Simulation summary

The (100) surface of RuRb2Cl5Br [I4mm] (10.6 Å film) was studied in HSEsol, where its magnetic moment equals 0.22 Bohr magnetons per atom.
Within PET-MAD-S 1.6 (machine-learned potential), Sc substituting for Ca in CaLaCuSSe2 [Cmcm] (1 in 6) is found to have a substitutional energy of 1.28 eV.
Within r2SCAN meta-GGA, MnV2Ti2 [Fmmm] is found to have an average volume per atom of 14.0 Å3/atom.
The (11-20) surface of Zn2BeSeTe2 [P3m1] (10.2 Å film) was studied in DFT (PBEsol), where its electron affinity χ equals 3.55 eV.
The neutral O vacancy (V_{O}) (site 6 of 7) in CuBaP2O7 [P-1] (44-atom cell, from the pure elements) was studied in r2SCAN meta-GGA, where its defect formation enthalpy ΔH_f equals 4.50 eV.
Within r2SCAN meta-GGA, the (010) surface of CuAl2 [P21/m] (8.4 Å film) is found to have a mean nearest-neighbor separation of 2.560 Å, a slab thickness between the outermost nuclei of 7.028 Å and a shortest interatomic distance of 2.484 Å.
The (001) surface of scheelite-type NdAsO4 (5.7 Å film) was studied in N12-SX, where its maximum site-projected spin moment equals 2.850 μB.
The (11-20) surface of AuTi4C2Sb [P-6m2] (6.2 Å film) was studied in r2SCAN meta-GGA, where its calculated bandgap equals 0.00 eV.
Sb replacing Ca (Sb_{Ca}) (site 1 of 2) in ZnCa2TeO6 [R3] (1 in 6) was studied in r2SCAN meta-GGA (remark: doubtful: it includes the strain energy of another functional's geometry), where its substitutional energy equals 6.56 eV.
Within DFT (PBEsol), the (10-11) surface of Ni3Pd2 [R-3m] (4.5 Å film) is found to have a DOS near E_F (about ±0.2 eV) of 1.900 states/eV per atom, a spin polarisation near the Fermi level of -62.34 % and a maximum site-projected spin moment of 0.836 μB.
Within r2SCAN+SOC, Ag9Ga2Sn16 [Cm] (far pair) (remark: doubtful: it includes the strain energy of another functional's geometry) is found to have a pair binding energy (negative = bound) of -0.009 eV.
B replacing C (B_{C}) (site 5 of 5) in SiC [P3m1] (1 in 20) was studied in HSE06 hybrid DFT (remark: doubtful), where its substitutional energy equals 2.55 eV.
Within DFT (PBEsol), the (100) surface of Ga6PAs5 [C2] (6.0 Å film) is found to have an electron affinity χ of 4.89 eV.
Bi3In3TeSe5 [Cm] was studied in MACE-MPA-0 (machine-learned potential), where its bulk modulus equals 29 GPa.
A neutral N vacancy in Ta5NbN3 [R3] (36-atom cell, from the pure elements) was studied in r2SCAN+SOC (remark: doubtful: it includes the strain energy of another functional's geometry), where its defect formation enthalpy ΔH_f equals 2.35 eV.
Bi replacing Pt (Bi_{Pt}) (next to 3 Se and 3 Te) in a sheet of Pt3Se4Te2 (1 in 9) was studied in HSE06 hybrid DFT (remark: doubtful), where its E_vac − E_VBM equals 5.15 eV.
ScSb3Se4Te2 [Pm] was studied in DFT-LDA, where its m_e* equals 0.26 mₑ.
Within vdW-DF, AuAg12In2Sn [P4mm] is found to have a DOS near E_F (about ±0.4 eV) of 0.291 states/eV per atom.
Within rVV10, a 2D form of Sn2VSe6 [R-3] (1 layer) (remark: not the ground state; doubtful: the cells may differ in a second way, such as a distortion that only some of them made, so their differences needn't come from the stated change) is found to have a cleaving energy of 0.47 J m-2.
The (110) surface of Cr5V4 [I4/mmm] (12.2 Å film) was studied in DFT (PBEsol), where its DOS near E_F (about ±0.2 eV) equals 0.897 states/eV per atom.
Within DFT-LDA, a 2D form of Mo4NbSSe9 [Cm] (2 layers) (remark: doubtful) is found to have a workfunction of 5.76 eV.
Within HSE06 hybrid DFT, the (100) surface of BiSnAg [I4mm] (8.4 Å film) is found to have a workfunction of 4.15 eV.
Within r2SCAN+rVV10, Sb replacing Ge (Sb_{Ge}) in D03 Fe3Ge (1 in 8) is found to have a DOS near E_F (about ±0.4 eV) of 0.765 states/eV per atom, a spin polarisation near the Fermi level of -49.48 %, a total magnetic moment per cell of 57.08 μB and a maximum site-projected spin moment of 2.744 μB.
Within r2SCAN meta-GGA, the (11-20) surface of SrMnTeO6 [P312] (10.2 Å film) is found to have an E_vac − E_VBM of 6.23 eV.